DFT results

| crystal | system | method | ground-state Bader charge of Hf [e] | net Bader charge of the core-ionized hafnium atom, core-hole charge included [e] | extra electrons in the adsorbate's Bader volumes with the core hole relative to the ground state (overestimate of charge transfer) |
|---|---|---|---|---|---|
| clean GaAs(110) | Hf atom (bonded to 4 N, and to As of the surface) of intact adsorbed Hf(NMe2)4, adsorption density 0.74 nm⁻² | r2SCAN on r2SCAN+rVV10 geometries | 2.30 | 2.22 | 0.38 |